revPBE gives Hg5SSe2Te2 in #160 an E_f of -0.3 eV/atom.
HSE03 gives cobalt difluoride in #136 a calculated VBM–CBM gap of 4.7 eV.
r²SCAN gives V2Hf2GeSi in #99 an E_f of -0.7 eV/atom.
GGA-PBEsol predicts that NbTaC2 in #187 (under an applied pressure of 3 GPa) has a V/N of 11 Å³ per atom.
LAK predicts that NbLiS2 in #187 (-1.5% (0001) biaxial strain) has a calculated VBM–CBM gap of 0.0 eV.
GGA-PBEsol gives Zn3Mn in #194 an a-axis length of 5.355 Å, a c lattice constant of 4.264 Å, a density of 7.874 g/cm^3, an average distance from each atom to its closest neighbor of 2.624 Å, a distance from manganese to the closest atom in its first coordination shell of 2.624 Å and a maximum first-shell Mn–neighbour separation r_max of 2.678 Å. When it is measured, a = 2.75 Å (ε', Ni3Sn type, hcp subcell, metastable quenched phase).
GGA-PBEsol predicts that Ge2Cd2SeTe3 in #47 has a calculated VBM–CBM gap of 0.0 eV.
DFT-LDA predicts that delafossite AlAuO2 in #166 has a lowest optical-branch frequency at the BZ center (negative for an imaginary mode) of 123.1 1/cm, a mean clamped-ion dielectric constant of 8.926 and a zero-frequency electronic refractive index (directional average) of 2.988.
B3LYP gives HgCdBr2I2 in #115 (uniaxial ε_[110] = +1%, ε⊥ = 0) a calculated smallest direct gap of 2.449 eV.
rVV10 gives alpha-tin(II) selenide a Hill shear modulus of 15.23 GPa, a Hill-averaged Young's modulus of 38.81 GPa and a νH of 0.274. Measurements on SnSe (Pnma) find a shear modulus of 9.7 GPa (ultrasonic pulse echo), a Young's modulus of 39 GPa (α) and a Poisson's ratio of 0.37 (ultrasonic pulse echo).
HSE06@PBE predicts that Zn4SSe2Te in Ama2 has a calculated VBM–CBM gap of 2.0 eV.
MACE-MPA-0 (machine-learned potential) gives GaIn2PAs2 in #8 (under uniaxial strain of -1% in the [001] direction) a strain energy of 0.609 meV atom⁻¹ and a longitudinal stress in uniaxial tension (+) or compression (−) of -0.737 GPa.